First-principles data

Calculations on SiSn in P-6m2 (biaxially strained by +1.6% in the (0001) plane, cell otherwise fixed) with MACE-MPA-0 (machine-learned potential) yield an elastic strain energy of 5.439 meV per atom and an average of the two in-plane principal stresses (tension taken as positive) of 1.877 GPa.

Calculations on intermetallic Mn3Sn in Pm-3m with HSE06 hybrid DFT (remark: not the ground state) yield a calculated band-gap energy of 0.00 eV. In experiments on Mn3Sn (P63/mmc), the band gap is 0 eV (a metal, no gap).

Calculations on intermetallic TiRuRhAl in F-43m with MS2 yield a calculated Eg^dir of 0.310 eV.

With OFR2, we obtain for the sodium ruthenium chloride Na2RuCl6 in R-3 (at the lattice parameters of Na2RuBr6) a calculated band-gap energy of 0.00 eV.